Computed values

compound	symmetry	theory	remark	ΔE_mix vs. Immm Mg₂Pt₂Ga and Immm Mg₂Au₂Ga [meV atom⁻¹]
Mg2PtAuGa	C2/c	HSEsol	doubtful	-10.61